RPBE on r2SCAN+rVV10 geometries gives a ferroelectric Pca2_1 Hf$_{0.5}$Zr$_{0.5}$O$_2$(001) film sandwiched between Ti-terminated TiN(111) electrodes under short-circuit conditions (8 cation planes thick, ordered alloy, rock-salt TiN strained to fit the film, abrupt single-domain model, polarization counted from cubic fluorite, with La in place of all the outermost cations and 1/2 O removed for each outermost cation at its top interface, polarized away from the top interface) (remark: not checked against measurements; the film became distorted at an interface) an out-of-plane E-field in the film (negative if depolarizing) of -7.8 MV/cm.

r2SCAN+rVV10 predicts that a polar orthorhombic Hf$_{0.5}$Zr$_{0.5}$O$_2$(111) thin film (space group Pca2_1) with rhodium (111) top and bottom electrodes shorted together (6 cation planes thick, ordered alloy, fcc Rh strained to fit the film, abrupt single-domain model, polarization counted from cubic fluorite, with 1/2 O removed for each outermost cation at its top interface, polarized toward the top interface) (remark: not checked against measurements) has an out-of-plane E-field in the film (negative if depolarizing) of -0.8 MV/cm.